Simulation summary

HSE06 on r²SCAN geometries predicts that an O atom (bonded to 2 In and 2 Ga; 3.15 Å from the defect) at an O vacancy holding two H (charge 0; as two H on metals; the missing O was bonded to 2 In, 1 Ga and 1 Zn; nearest metals Ga at 2.1 Å, In at 2.2 Å, Zn at 2.3 Å, In at 2.5 Å and Zn at 3.2 Å) in amorphous InGaZnO4 (remark: such values missed their lab check; a learned potential made the glass) has a quadrupole coupling C_Q of ¹⁷O of 3.89 MHz.